DFT results

AlP(110) on Nb2O5(100); r²SCAN+rVV10; work of separation: 0.935 J m⁻²; shortest film–substrate distance: 1.71 Å; potential step due to the interface dipole: -0.107 eV